DFT-HSE06 run on YScCTe (space group P63mc), (11-20) surface, 5.5 Å film (remark: doubtful: this k-mesh is coarse for a metal) finished: E_vac − E_CBM = 3.42 eV
HSE06+D3 run on rhombohedral boron monoselenide (BSe) (space group R3m), atomically thin sheet, 2 layers finished: calculated energy gap = 3.28 eV
DFT-PBEsol run on BaNiO2, slab cut parallel to the (100) plane, about 14 Å thick, with Se for the outermost O finished: mean NN distance = 2.114 Å, thickness between the outermost atoms = 14.91 Å, separation between a replacement atom and the closest atom in the rest of the thin film = 2.266 Å
DFT-PBEsol run on monoclinic In3P2As (space group C2) finished: E_form = -0.20 eV atom⁻¹
DFT-r2SCAN run on orthorhombic Mg3CdO4 (space group Cmmm), In_Cd center, 1 in 4 finished: substitutional energy = 1.14 eV
DFT-r2SCAN run on FrRb2Br3 (space group P-3m1), neutral Fr-on-Rb antisite, 24-atom cell, from the pure elements finished: E_form = 0.17 eV
DFT-r2SCAN run on tetragonal HfTi3Mn2(101) (space group P4/mmm), 8.6 Å film (remark: doubtful) finished: electronic density of states near the Fermi level (within about 0.2 eV) = 0.739 states/eV per atom, spin polarization near the Fermi level = -19.04 %, largest atomic spin magnetic moment = 4.105 μ_B
TM run on TiPo (space group P63/mmc) (remark: doubtful: it includes the strain energy of another functional's geometry) finished: E_form = -0.24 eV atom⁻¹
WC run on NbW3Ni4Ge4 (space group Pm) finished: electronic density of states near the Fermi level (within about 0.4 eV) = 0.475 states/eV per atom
DFT-r2SCAN run on orthorhombic FeNi2Pt4 (space group Immm) finished: electronic density of states near the Fermi level (within about 0.4 eV) = 0.864 states/eV per atom, spin polarization near the Fermi level = -52.51 %, largest atomic spin magnetic moment = 3.285 μ_B
DFT-PBEsol run on trigonal AuSnBi(11-20) (space group P3m1), 4.2 Å film finished: γ_surf = 0.62 J m⁻²
BEEF-vdW run on rhombohedral Hf2TaNbC4 (space group R-3m) finished: electronic density of states near the Fermi level (within about 0.4 eV) = 0.295 states/eV per atom
r2SCAN+D3(BJ) run on monoclinic In3GaTe2S2 (space group Pm) finished: bulk modulus K = 27 GPa
DFT (LDA) run on rocksalt neptunium monosulfide(110), 9.6 Å film finished: calculated energy gap = 0.00 eV
PET-OMat-S (machine-learned potential) run on tetragonal SrAg2Al2 (space group P4/nmm) finished: G_VRH = 18.08 GPa, Young's modulus E in the Hill approximation = 48.92 GPa, C11 = 76.94 GPa, C12 = 35.73 GPa, C13 = 49.72 GPa, C33 = 75.56 GPa
DFT-r2SCAN run on tetragonal Ti5Pt3 (space group P-4m2), Co_Pt center (12-fold site), 1 in 12 finished: electronic density of states near the Fermi level (within about 0.4 eV) = 0.777 states/eV per atom